DFT results

crystal	case	theory	remark	log10 of the reaction probability per collision (250 °C)
clean TiN(100) surface	reaction [CH3O]* + Mo(CO)6 → [CH3O]Mo(CO)5* + CO at a full inhibitor layer of trimethoxy(propyl)silane (bound by Si(nPr)(OMe)3 → SiC5H13O2* + CH3O*; 1.7 per nm²), less one molecule per cell,, A = 1.78 nm², P = 10 Pa	transition-state theory on r²SCAN+rVV10	not checked against measurements; an upper limit; with estimated vibrations	0.0